Simulation summary

Compound, Symmetry, System, Functional, Remark, Result
cassiterite (SnO2), -, "Na_Sn defect, 12.5% Na substitution", TASK, -, total spin magnetic moment of the cell 3 Bohr magnetons; highest spin magnetic moment among all atomic sites 0.515 Bohr magnetons
rhombohedral NdOF, -, -, HISS, -, highest spin magnetic moment among all atomic sites 2.888 Bohr magnetons
VNi2Ga, "I4/mmm, No. 139", "Nb_V defect, 1 of 8 replaced", HSE06, doubtful, ΔE_sub -0.17 eV
La2AsSe (110) surface, "P4/mmm, No. 123", t_film = 9.1 Å, r2SCAN, -, mean NN distance 3.006 Å; film thickness (nucleus to nucleus) 6.332 Å; minimum interatomic distance 2.933 Å